DFT results

Compound; System; Method; Remark; Surface energy (mean of both faces, relative to the equally strained crystal) [J/m²]; Energy relative to the bulk monoclinic (P21/c) phase without strain [meV per cation]; Energy of the equally strained crystal that it was cut from relative to the bulk monoclinic (P21/c) phase without strain [meV per cation]; Magnitude of the difference between its faces' vacuum levels [eV]
a free-standing (-101) film of 8 cation layers cut from monoclinic (P21/c) HfO2; at -3% biaxial strain, bare; PBEsol on r2SCAN+rVV10 geometries; not checked against measurements; 1.45; 431.2; 63.3; 0.00